Calculated properties

- MoOBr2(ads) → MoOBr(ads) + Br(ads) on hexagonal MoSi2(10-11) (Si termination): harmonic transition-state theory on RPBE//rev-vdW-DF2 log10 of the forward rate constant in s⁻¹ (200 °C) 4.0, log10 of the forward rate constant in s⁻¹ (300 °C) 5.5, log10 of the forward rate constant in s⁻¹ (400 °C) 6.5
- the reaction RuO3(OH)* → RuO3* + OH* on Ru(0001): harmonic transition-state theory on optB88-vdW//rev-vdW-DF2 (remark: the same calculation in rev-vdW-DF2 missed its lab check on barriers) log10 of the forward rate constant in s⁻¹ (200 °C) 12.1, log10 of the forward rate constant in s⁻¹ (300 °C) 12.3, log10 of the forward rate constant in s⁻¹ (400 °C) 12.4, log10 of the backward rate constant in s⁻¹ (300 °C, per site at unit coverages) 8.3
- BN_ads → B_ads + N_ads on IrAl(110), Al/Ir-terminated: harmonic transition-state theory on optB88-vdW//rev-vdW-DF2 (remark: the same calculation in rev-vdW-DF2 missed its lab check on barriers) log10 of the forward rate constant in s⁻¹ (200 °C) -4.1, log10 of the forward rate constant in s⁻¹ (300 °C) -1.1, log10 of the forward rate constant in s⁻¹ (400 °C) 1.0, log10 of the backward rate constant in s⁻¹ (300 °C, per site at unit coverages) 4.4
- dissociation of adsorbed C2H5 into adsorbed C2H4 and H on the Al/Co-terminated CoAl(110) surface: harmonic transition-state theory on optB88-vdW//rev-vdW-DF2 (remark: the same calculation in rev-vdW-DF2 missed its lab check on barriers) log10 of the forward rate constant in s⁻¹ (200 °C) 10.2, log10 of the forward rate constant in s⁻¹ (300 °C) 10.5, log10 of the forward rate constant in s⁻¹ (400 °C) 10.8, log10 of the backward rate constant in s⁻¹ (300 °C, per site at unit coverages) 4.8
- dissociation of adsorbed MoO(OH)Br2 into adsorbed MoO2Br2 and H on Mo(111): harmonic transition-state theory on r²SCAN+rVV10//rev-vdW-DF2 (remark: the same calculation in rev-vdW-DF2 missed its lab check on barriers; only an estimate, as no saddle converged) log10 of the forward rate constant in s⁻¹ (200 °C) 7.3, log10 of the forward rate constant in s⁻¹ (300 °C) 8.2, log10 of the forward rate constant in s⁻¹ (400 °C) 8.9, log10 of the backward rate constant in s⁻¹ (300 °C, per site at unit coverages) -0.7
- elementary step Al(CH3)3I* + TiI3* → Al(CH3)2I* + Ti(CH3)I3* on the Al-terminated (110) surface of γ-TiAl: harmonic transition-state theory on rev-vdW-DF2 (remark: this method missed its lab check on barriers; the saddle is only one stage's, and another may be higher; a lower minimum lies just before the saddle; DFT didn't follow the whole path; a reactant or product has no intact minimum) log10 of the forward rate constant in s⁻¹ (200 °C, per site at unit coverages) 10.7, log10 of the forward rate constant in s⁻¹ (300 °C, per site at unit coverages) 10.9, log10 of the forward rate constant in s⁻¹ (400 °C, per site at unit coverages) 11.0
- dissociation of adsorbed Hf(NH2)I4 into adsorbed Hf(NH)I4 and H on the Hf/N-terminated HfN(100) surface: harmonic transition-state theory on RPBE//rev-vdW-DF2 (remark: the program warned about an electronic state) log10 of the forward rate constant in s⁻¹ (200 °C) -0.4, log10 of the forward rate constant in s⁻¹ (300 °C) 1.9, log10 of the forward rate constant in s⁻¹ (400 °C) 3.5, log10 of the backward rate constant in s⁻¹ (300 °C, per site at unit coverages) -3.3
- SiH2SiH2(ads) → 2 SiH2(ads) on Mo3Si(110) with Si termination: harmonic transition-state theory on r²SCAN+rVV10//rev-vdW-DF2 (remark: the same calculation in rev-vdW-DF2 missed its lab check on barriers; a lower path, on which other bonds change too, may exist) log10 of the forward rate constant in s⁻¹ (200 °C) 3.2, log10 of the forward rate constant in s⁻¹ (300 °C) 4.8, log10 of the forward rate constant in s⁻¹ (400 °C) 5.9, log10 of the backward rate constant in s⁻¹ (300 °C, per site at unit coverages) 4.6
- dissociation of adsorbed C2H6 into adsorbed C2H5 and H on Ir(111): harmonic transition-state theory on optB88-vdW//rev-vdW-DF2 (remark: the same calculation in rev-vdW-DF2 missed its lab check on barriers) log10 of the forward rate constant in s⁻¹ (200 °C) 6.0, log10 of the forward rate constant in s⁻¹ (300 °C) 7.0, log10 of the forward rate constant in s⁻¹ (400 °C) 7.7, log10 of the backward rate constant in s⁻¹ (300 °C, per site at unit coverages) 6.7, log10 of the reaction probability per collision from the gas (300 °C) -4.5
- dissociation of adsorbed ScHBr2 into adsorbed ScBr2 and H on the Al/Sc-terminated Al3Sc(111) surface: harmonic transition-state theory on r²SCAN+rVV10//rev-vdW-DF2 (remark: the same calculation in rev-vdW-DF2 missed its lab check on barriers) log10 of the forward rate constant in s⁻¹ (200 °C) 11.1, log10 of the forward rate constant in s⁻¹ (300 °C) 11.5, log10 of the forward rate constant in s⁻¹ (400 °C) 11.8, log10 of the backward rate constant in s⁻¹ (300 °C, per site at unit coverages) 10.4
- SiBr3N(CH3)2* → N(CH3)2* + SiBr3* on TiSi2(021) (C49, Si-term., a < c < b): harmonic transition-state theory on RPBE//rev-vdW-DF2 (remark: only an estimate, as no saddle converged; the reactant is unbound in this method, so this means little) log10 of the forward rate constant in s⁻¹ (200 °C) -3.5, log10 of the forward rate constant in s⁻¹ (300 °C) -0.6, log10 of the forward rate constant in s⁻¹ (400 °C) 1.4
- dissociation of adsorbed RhH(PF3) into adsorbed Rh(PF3) and H on the Al/Rh-terminated RhAl(110) surface: harmonic transition-state theory on optB88-vdW//rev-vdW-DF2 (remark: the same calculation in rev-vdW-DF2 missed its lab check on barriers) log10 of the forward rate constant in s⁻¹ (200 °C) 10.4, log10 of the forward rate constant in s⁻¹ (300 °C) 10.9, log10 of the forward rate constant in s⁻¹ (400 °C) 11.2, log10 of the backward rate constant in s⁻¹ (300 °C, per site at unit coverages) 12.8
- CH3C(CH)NCH_ads → CH2C(CH)NCH_ads + H_ads on silicon-terminated CoSi2(111): harmonic transition-state theory on optB88-vdW//rev-vdW-DF2 (remark: the same calculation in rev-vdW-DF2 missed its lab check on barriers) log10 of the forward rate constant in s⁻¹ (200 °C) 2.8, log10 of the forward rate constant in s⁻¹ (300 °C) 4.5, log10 of the forward rate constant in s⁻¹ (400 °C) 5.7, log10 of the backward rate constant in s⁻¹ (300 °C, per site at unit coverages) 8.1
- reaction Al(N(CH3)2)(acac)* → Al(acac)* + N(CH3)2* on Al-terminated θ-CuAl2(001), acac: acetylacetonate: harmonic transition-state theory on rev-vdW-DF2 (remark: this method missed its lab check on barriers) log10 of the forward rate constant in s⁻¹ (200 °C) 1.9, log10 of the forward rate constant in s⁻¹ (300 °C) 3.9, log10 of the forward rate constant in s⁻¹ (400 °C) 5.3
- Mo(HF)NF4* → MoNF4* + HF* on the Mo/N-terminated β-Mo2N(001) surface: harmonic transition-state theory on RPBE//rev-vdW-DF2 log10 of the forward rate constant in s⁻¹ (200 °C) 13.0, log10 of the forward rate constant in s⁻¹ (300 °C) 13.1, log10 of the forward rate constant in s⁻¹ (400 °C) 13.1, log10 of the backward rate constant in s⁻¹ (300 °C, per site at unit coverages) -2.8
- the reaction RhCl(PF3)2* + SiH3* → Rh(PF3)2* + SiH3Cl* on Si-terminated MnP-type RhSi(011) (axes b < a < c): harmonic transition-state theory on r²SCAN+rVV10//rev-vdW-DF2 (remark: the same calculation in rev-vdW-DF2 missed its lab check on barriers) log10 of the forward rate constant in s⁻¹ (200 °C, per site at unit coverages) 1.6, log10 of the forward rate constant in s⁻¹ (300 °C, per site at unit coverages) 3.6, log10 of the forward rate constant in s⁻¹ (400 °C, per site at unit coverages) 5.0, log10 of the backward rate constant in s⁻¹ (300 °C, per site at unit coverages) 9.1
- CNH* → NH* + C* on Ni(111): harmonic transition-state theory on RPBE//rev-vdW-DF2 log10 of the forward rate constant in s⁻¹ (200 °C) -8.4, log10 of the forward rate constant in s⁻¹ (300 °C) -5.0, log10 of the forward rate constant in s⁻¹ (400 °C) -2.5, log10 of the backward rate constant in s⁻¹ (300 °C, per site at unit coverages) 1.0
- the reaction TaH3Cp2* + H* → TaH2Cp2* + H2* on Si-terminated TaSi2(10-12): harmonic transition-state theory on rev-vdW-DF2 (remark: this method missed its lab check on barriers) log10 of the forward rate constant in s⁻¹ (200 °C, per site at unit coverages) 3.2, log10 of the forward rate constant in s⁻¹ (300 °C, per site at unit coverages) 4.9, log10 of the forward rate constant in s⁻¹ (400 °C, per site at unit coverages) 6.1, log10 of the backward rate constant in s⁻¹ (300 °C, per site at unit coverages) -1.1
- dissociation of adsorbed RhO(CH2CHCH2) into adsorbed Rh(CH2CHCH2) and O on Rh(111): harmonic transition-state theory on optB88-vdW//rev-vdW-DF2 (remark: the same calculation in rev-vdW-DF2 missed its lab check on barriers) log10 of the forward rate constant in s⁻¹ (200 °C) 11.1, log10 of the forward rate constant in s⁻¹ (300 °C) 11.4, log10 of the forward rate constant in s⁻¹ (400 °C) 11.6, log10 of the backward rate constant in s⁻¹ (300 °C, per site at unit coverages) 11.0
- decomposition SiHN(CH3)2* → SiN(CH3)2* + H* over Ni-terminated δ-Ni2Si(100), indexed with b < a < c: harmonic transition-state theory on optB88-vdW//rev-vdW-DF2 (remark: the same calculation in rev-vdW-DF2 missed its lab check on barriers) log10 of the forward rate constant in s⁻¹ (200 °C) 10.6, log10 of the forward rate constant in s⁻¹ (300 °C) 11.1, log10 of the forward rate constant in s⁻¹ (400 °C) 11.5, log10 of the backward rate constant in s⁻¹ (300 °C, per site at unit coverages) 12.7
- the reaction Ta((CH3)3CN)(N(CH3)2)(NH)* → Ta((CH3)3CN)(HN(CH3)2)N* on N-terminated ε-TaN(10-11): harmonic transition-state theory on optB88-vdW//rev-vdW-DF2 (remark: the same calculation in rev-vdW-DF2 missed its lab check on barriers) log10 of the forward rate constant in s⁻¹ (200 °C) -3.8, log10 of the forward rate constant in s⁻¹ (300 °C) -0.9, log10 of the forward rate constant in s⁻¹ (400 °C) 1.1, log10 of the backward rate constant in s⁻¹ (300 °C) 4.7
- CCCC(ads) → 2 C2(ads) on NiSi2(111) with Si termination: harmonic transition-state theory on optB88-vdW//rev-vdW-DF2 (remark: the same calculation in rev-vdW-DF2 missed its lab check on barriers; the surface itself rearranges) log10 of the forward rate constant in s⁻¹ (200 °C) 6.0, log10 of the forward rate constant in s⁻¹ (300 °C) 7.3, log10 of the forward rate constant in s⁻¹ (400 °C) 8.2, log10 of the backward rate constant in s⁻¹ (300 °C, per site at unit coverages) 8.6
- CH2* ⟶ CH* + H* at the Si-terminated (011) facet of IrSi (lattice constants b < a < c): harmonic transition-state theory on optB88-vdW//rev-vdW-DF2 (remark: the same calculation in rev-vdW-DF2 missed its lab check on barriers) log10 of the forward rate constant in s⁻¹ (200 °C) 0.7, log10 of the forward rate constant in s⁻¹ (300 °C) 2.9, log10 of the forward rate constant in s⁻¹ (400 °C) 4.5, log10 of the backward rate constant in s⁻¹ (300 °C, per site at unit coverages) 8.8
- reaction Ni(CH3CH(CH2)CH3)Cl* → NiCl* + CH3CH(CH2)CH3* on Al/Ni-terminated NiAl(110): harmonic transition-state theory on r²SCAN+rVV10//rev-vdW-DF2 (remark: the same calculation in rev-vdW-DF2 missed its lab check on barriers) log10 of the forward rate constant in s⁻¹ (200 °C) 5.6, log10 of the forward rate constant in s⁻¹ (300 °C) 6.9, log10 of the forward rate constant in s⁻¹ (400 °C) 7.7, log10 of the backward rate constant in s⁻¹ (300 °C, per site at unit coverages) 11.5